DFT results

Hf$_2$CoNiSi$_2$ (space group R3m, #160), -0.5% uniaxial strain along [0001] by PET-OMat-S (machine-learned potential) => cell volume per atom 16.0 Å^3/atom
WSSe, nanosheet, on the lattice of TiSSe by DFT (PBEsol) => average distance from each atom to its closest neighbor 2.477 Å, geometric thickness (center to center of the outermost atoms) 3.135 Å, average distance from the W site to its 6 nearest neighbors 2.495 Å
K$_2$PtF$_4$ (space group Fmmm, #69) by DFT (PBEsol) => E$_f$ -1.89 eV per atom
LaSc$_2$S$_4$I (space group P4/mmm, #123), -3% uniaxial strain along [100] by DFT (PBEsol) => strain energy 3.934 meV/atom, σ (uniaxial, tension positive) -1.302 GPa